Formula, Case, Functional, Remark, Result
amorphous InGaZnO_x (In/Ga/Zn molar ratio 2/1/2), "Zn atom (bonded to 4 O at 1.91 to 2.01 Å), pristine, quenched model 6", r²SCAN, such values missed their lab check; a learned potential made the glass, quadrupole coupling C_Q of ⁶⁷Zn 22.6 MHz; field-gradient asymmetry η 0.85
amorphous oxide of Ga and Zn in the atomic ratio 1:5, "Zn atom (bonded to 4 O; 3.43 Å from the defect) at interstitial H (charge -1; as H on metal; nearest metals Zn at 1.6 Å, Zn at 1.6 Å, Zn at 2.8 Å, Zn at 2.9 Å and Zn at 3.2 Å)", r²SCAN, such values missed their lab check; a learned potential made the glass; usually not the lowest form at this charge; includes a lasting rearrangement of the glass, quadrupole coupling C_Q of ⁶⁷Zn 24.5 MHz; field-gradient asymmetry η 0.78
amorphous oxide of In and Zn in the atomic ratio 1:5, "Zn atom (bonded to 4 O; 3.51 Å from the defect) at an O vacancy (charge +2; the missing O was bonded to 4 Zn; nearest metals Zn at 1.9 Å, Zn at 2.2 Å, Zn at 2.5 Å, Zn at 2.5 Å and Zn at 3.3 Å)", r²SCAN, such values missed their lab check; a learned potential made the glass, quadrupole coupling C_Q of ⁶⁷Zn 16.6 MHz; field-gradient asymmetry η 0.09
amorphous oxide of Ga and Zn in the atomic ratio 1:1, "Zn atom (bonded to 4 O; 3.94 Å from the defect) at interstitial H (charge +1; as a hydroxyl; nearest metals Ga at 2.4 Å, Zn at 2.4 Å, Ga at 2.7 Å, Ga at 2.7 Å and Zn at 2.9 Å)", LAK on r2SCAN geometries, such values missed their lab check; a learned potential made the glass; includes a lasting rearrangement of the glass, quadrupole coupling C_Q of ⁶⁷Zn 25.4 MHz